## Hf$_2$Au [I4/mmm]
r2SCAN, harmonic results
RMS displacement of Au along one axis at 298 K (r2SCAN): 0.112 Å